formula & symmetry & theory & result & observed \\
\hline
Na2ScIn3Te6 & No. 166 & r2SCAN+rVV10 & D$_{calc}$ 5.68 g/cm^3; ΔE vs. competing phases 19 meV atom⁻¹; cohesive energy (E$_{coh}$) 3.29 eV atom⁻¹; total DOS at the Fermi energy 0.14 per eV per atom & - \\
Ga$_3$AgSb$_2$Te$_2$ & P$\bar{4}$m2, no. 115 & r2SCAN+rVV10 & D$_{calc}$ 5.77 g/cm^3; ΔE vs. competing phases 23 meV atom⁻¹; cohesive energy (E$_{coh}$) 3.10 eV atom⁻¹ & - \\
Sc$_8$O$_7$ & P$\bar{3}$m1, no. 164 & DFT (r2SCAN) & D$_{calc}$ 4.40 g/cm^3; ΔE vs. competing phases 79 meV atom⁻¹; cohesive energy (E$_{coh}$) 6.40 eV atom⁻¹; total DOS at the Fermi energy 0.43 per eV per atom & - \\
GaInSeS$_2$ & Cmc2$_1$, no. 36 & r2SCAN+rVV10 & D$_{calc}$ 4.66 g/cm^3; ΔE vs. competing phases -7 meV atom⁻¹; cohesive energy (E$_{coh}$) 3.66 eV atom⁻¹ & - \\
ThAlGa$_3$CaN$_6$ & P1, no. 1 & DFT (PBEsol) & D$_{calc}$ 6.17 g/cm^3 & - \\
BaSr3Si2O8 & P-1 & DFT (r2SCAN) & D$_{calc}$ 4.82 g/cm^3; cohesive energy (E$_{coh}$) 6.11 eV atom⁻¹ & - \\
Cu4MgZnGe2O8 & P2/m & DFT (PBEsol) & D$_{calc}$ 5.85 g/cm^3; ΔE vs. competing phases 36 meV atom⁻¹ & - \\
Pd6PH2 & P4/mmm & DFT (r2SCAN) & D$_{calc}$ 10.13 g/cm^3; ΔE vs. competing phases 16 meV atom⁻¹; cohesive energy (E$_{coh}$) 3.90 eV atom⁻¹; total DOS at the Fermi energy 0.35 per eV per atom & - \\
GaNaSb$_4$ & C2, no. 5 & r2SCAN+rVV10 & D$_{calc}$ 5.36 g/cm^3; cohesive energy (E$_{coh}$) 2.71 eV atom⁻¹ & - \\
InCa$_2$ & Pnma, no. 62 & DFT (r2SCAN) & D$_{calc}$ 3.36 g/cm^3; ΔE vs. competing phases -2 meV atom⁻¹; cohesive energy (E$_{coh}$) 2.66 eV atom⁻¹; total DOS at the Fermi energy 0.65 per eV per atom & - \\
Ti$_2$CaO$_2$N$_2$ & R$\bar{3}$m, no. 166 & rev-vdW-DF2 & D$_{calc}$ 3.76 g/cm^3; ΔE vs. competing phases 62 meV atom⁻¹ & - \\
As$_2$Te$_3$ (diarsenic tritelluride) & P$\bar{3}$m1, no. 164 & r2SCAN+rVV10 & D$_{calc}$ 6.19 g/cm^3; ΔE vs. competing phases 19 meV atom⁻¹; cohesive energy (E$_{coh}$) 2.71 eV atom⁻¹ & As2Te3 (C2/m): density = 6 g/cm³ (300 K), cohesive energy = 2.64 eV per atom (heats of formation) \\
VBeO$_2$ & P3m1, no. 156 & r2SCAN+U & D$_{calc}$ 4.39 g/cm^3; ΔE vs. competing phases 230 meV atom⁻¹ & - \\
CuRb$_5$As$_2$ & P6$_3$/mmc, no. 194 & r2SCAN+rVV10 & D$_{calc}$ 3.63 g/cm^3; ΔE vs. competing phases 6 meV atom⁻¹; cohesive energy (E$_{coh}$) 2.22 eV atom⁻¹ & - \\
Ga$_2$Ca$_3$SrSi$_6$ & P3m1, no. 156 & DFT (r2SCAN) & D$_{calc}$ 3.30 g/cm^3; cohesive energy (E$_{coh}$) 3.93 eV atom⁻¹; total DOS at the Fermi energy 0.289 per eV per atom & - \\
Au$_2$Ag$_2$SiSe$_4$ & C2, no. 5 & r2SCAN+rVV10 & D$_{calc}$ 7.69 g/cm^3; cohesive energy (E$_{coh}$) 3.50 eV atom⁻¹ & - \\
AuCuSc & Cmcm, no. 63 & BEEF-vdW & D$_{calc}$ 9.39 g/cm^3; total DOS at the Fermi energy 0.57 per eV per atom & - \\
Al2GeTe & P-4m2 & DFT (r2SCAN) & D$_{calc}$ 3.95 g/cm^3; ΔE vs. competing phases 7 meV atom⁻¹; cohesive energy (E$_{coh}$) 3.60 eV atom⁻¹ & - \\
Zn$_3$Ca$_2$Ba$_2$As$_3$F$_5$ & P4/nmm, no. 129 & DFT (r2SCAN) & D$_{calc}$ 5.15 g/cm^3; ΔE vs. competing phases 36 meV atom⁻¹; cohesive energy (E$_{coh}$) 4.22 eV atom⁻¹ & - \\
Rb$_4$Cs$_2$O & I4$_1$/acd, no. 142 & DFT (PBEsol) & D$_{calc}$ 2.32 g/cm^3; total DOS at the Fermi energy 0.57 per eV per atom & - \\
SnAs$_3$ & Pnnm, no. 58 & DFT (r2SCAN) & D$_{calc}$ 5.09 g/cm^3; ΔE vs. competing phases 26 meV atom⁻¹; cohesive energy (E$_{coh}$) 2.98 eV atom⁻¹ & - \\
delafossite RhCuO$_2$ & - & r2SCAN+U & D$_{calc}$ 7.02 g/cm^3; ΔE vs. competing phases -50 meV atom⁻¹ & - \\
TlLi$_3$F$_6$ & Pna2$_1$, no. 33 & r2SCAN+rVV10 & D$_{calc}$ 5.20 g/cm^3; cohesive energy (E$_{coh}$) 3.97 eV atom⁻¹ & - \\
Th$_2$BiLa$_2$SbO$_2$NH & Pmm2, no. 25 & DFT (r2SCAN) & D$_{calc}$ 8.63 g/cm^3; ΔE vs. competing phases 50 meV atom⁻¹; cohesive energy (E$_{coh}$) 5.95 eV atom⁻¹; total DOS at the Fermi energy 0.02 per eV per atom & - \\
Fe$_2$Ca$_5$N$_4$ & P4/ncc, no. 130 & DFT (r2SCAN) & D$_{calc}$ 3.06 g/cm^3; ΔE vs. competing phases 44 meV atom⁻¹; cohesive energy (E$_{coh}$) 4.35 eV atom⁻¹ & - \\
Ru$_2$La$_3$P$_2$O$_4$ & I4/mmm, no. 139 & DFT (r2SCAN) & D$_{calc}$ 6.36 g/cm^3; ΔE vs. competing phases 84 meV atom⁻¹; cohesive energy (E$_{coh}$) 6.42 eV atom⁻¹; total DOS at the Fermi energy 0.18 per eV per atom & - \\
Mo$_2$La$_5$O$_{12}$ & C2, no. 5 & r2SCAN+U & D$_{calc}$ 6.07 g/cm^3; ΔE vs. competing phases -3 meV atom⁻¹ & - \\
Ta$_2$Sc$_5$B$_{12}$ & C2/m, no. 12 & DFT (r2SCAN) & D$_{calc}$ 6.05 g/cm^3; ΔE vs. competing phases 10 meV atom⁻¹; cohesive energy (E$_{coh}$) 6.70 eV atom⁻¹; total DOS at the Fermi energy 0.24 per eV per atom & - \\
BaNaBr$_3$ & Pnma, no. 62 & DFT (r2SCAN) & D$_{calc}$ 4.10 g/cm^3; cohesive energy (E$_{coh}$) 3.65 eV atom⁻¹ & - \\
Ge1 Hf1 Ir4 Sb3 Ti3 & No. 115 & DFT (r2SCAN) & D$_{calc}$ 11.01 g/cm^3; ΔE vs. competing phases 41 meV atom⁻¹; cohesive energy (E$_{coh}$) 5.92 eV atom⁻¹; total DOS at the Fermi energy 0.71 per eV per atom & - \\
GeSiAs2 & P63mc & r2SCAN+rVV10 & D$_{calc}$ 4.40 g/cm^3; cohesive energy (E$_{coh}$) 3.81 eV atom⁻¹ & - \\
PbRaO$_3$ & I4/mcm, no. 140 & DFT (r2SCAN) & D$_{calc}$ 9.77 g/cm^3; ΔE vs. competing phases -28 meV atom⁻¹; cohesive energy (E$_{coh}$) 4.38 eV atom⁻¹; total DOS at the Fermi energy 0.05 per eV per atom & - \\